β-Ga₂O₃, As_O center, oxygen site having 3 gallium neighbours, mean distance 1.91 Å, excess of spin-up over spin-down worth 1 μB at charge +2 and 0 μB at charge +1, charge +1 relaxed to a metastable form by HSE06 (remark: one charge is never the lowest (negative U); the host also self-traps holes; such values missed their lab check) => PL band width W(0 K) for hole capture by the +1 state 0.49 eV